Task: estimate the r2SCAN+rVV10 result for Pca2₁ ZrO2 with 6.25% Ge on the cation sites ((001) film, biaxial strain ε = -1%, one quasi-random cation arrangement in a Zr30Ge2O64 cell).
Answer: CN_eff(Ge) 5.7, average bond distance of Ge to its bonded neighbors 1.920 Å, CN_eff(Zr) 6.6, average bond distance of Zr to its bonded neighbors 2.131 Å, CN_eff(O) 3.2 and average bond distance of O to its bonded neighbors 2.112 Å

Task: estimate the r2SCAN+rVV10 result for antipolar orthorhombic (Pbca) Hf0.5Zr0.5O2 with Ge on 3.12% of cation sites and uncompensated O vacancies on 3.12% of O sites (no applied stress, one SQS realization with cell contents Zr16Hf15GeO62).
Answer: CN_eff(Ge) 2.2, average bond distance of Ge to its bonded neighbors 2.028 Å, CN_eff(Hf) 6.7, average bond distance of Hf to its bonded neighbors 2.128 Å, CN_eff(Zr) 6.7 and average bond distance of Zr to its bonded neighbors 2.147 Å

Q: What does r2SCAN+rVV10 give for Pca2₁ Hf0.5Zr0.5O2 with 6.25% Ge on the cation sites (on a (001) polar-phase template at +3% epitaxial strain, in its own energetically favored orientation, one Hf15Zr15Ge2O64 quasirandom configuration) (remark: the best-oriented polar phase is strongly distorted)?
A: The CN_eff(Ge) is 5.6, the average bond distance of Ge to its bonded neighbors is 1.910 Å, the CN_eff(Hf) is 5.9, the average bond distance of Hf to its bonded neighbors is 2.101 Å, the CN_eff(Zr) is 6.2 and the average bond distance of Zr to its bonded neighbors is 2.133 Å.

Task: estimate the r2SCAN+rVV10 result for Ge-doped tetragonal Hf0.25Zr0.75O2 (P42/nmc) with 6.25% of the cation sites substituted (no applied stress, one SQS realization with cell contents Zr23Hf7Ge2O64).
Answer: CN_eff(Ge) 4.0, average bond distance of Ge to its bonded neighbors 1.798 Å, CN_eff(Zr) 6.5, average bond distance of Zr to its bonded neighbors 2.141 Å, CN_eff(Hf) 6.6 and average bond distance of Hf to its bonded neighbors 2.137 Å

Q: What does r2SCAN+rVV10 give for polar orthorhombic (Pca21) Hf0.5Zr0.5O2 with Ge on 6.25% of the cation sites and uncompensated vacancies on 1.56% of the O sites (stress-free, one quasi-random Hf15Zr15Ge2O63 cell)?
A: The CN_eff(Ge) is 4.1, the average bond distance of Ge to its bonded neighbors is 1.952 Å, the CN_eff(Hf) is 6.6, the average bond distance of Hf to its bonded neighbors is 2.125 Å, the CN_eff(Zr) is 6.5 and the average bond distance of Zr to its bonded neighbors is 2.137 Å.

Q: What does r2SCAN+rVV10 give for Ge-doped non-polar orthorhombic Hf0.5Zr0.5O2 (Pbcn), Ge on 3.12% of cation sites, 1.56% of O sites vacant and uncompensated (no applied stress, one SQS realization with cell contents Zr16Hf15GeO63)?
A: The CN_eff(Ge) is 4.1, the average bond distance of Ge to its bonded neighbors is 2.068 Å, the CN_eff(Hf) is 5.8, the average bond distance of Hf to its bonded neighbors is 2.077 Å, the CN_eff(Zr) is 5.7 and the average bond distance of Zr to its bonded neighbors is 2.092 Å.

Q: What does r2SCAN+rVV10 give for antipolar orthorhombic (Pbca) Hf0.5Zr0.5O2 with Al on 12.5% of the cation sites, Ge on 6.25% of the cation sites and compensating vacancies on 3.12% of the O sites (stress-free, one quasi-random Hf13Zr13Al4Ge2O62 cell)?
A: The CN_eff(Ge) is 5.4, the average bond distance of Ge to its bonded neighbors is 1.871 Å, the CN_eff(O) is 3.1 and the average bond distance of O to its bonded neighbors is 2.073 Å.